| crystal | system | functional | remark | total electron-impact ionization cross section at 200 eV [Å²] | total electron-impact ionization cross section at 500 eV [Å²] | total electron-impact ionization cross section at 1000 eV [Å²] |
|---|---|---|---|---|---|---|
| gaseous GaF2(OH) | name: difluoro(hydroxo)gallium | binary-encounter-Bethe (BEB) theory on G0W0 levels//ωB97X-D3(BJ) | not checked against measurements | 6.48 | 4.42 | 2.89 |
| gaseous [InCl3]2 | name: indium trichloride dimer | binary-encounter-Bethe (BEB) theory on G0W0 levels//ωB97X-D3(BJ) | not checked against measurements | 20.5 | 12.3 | 7.49 |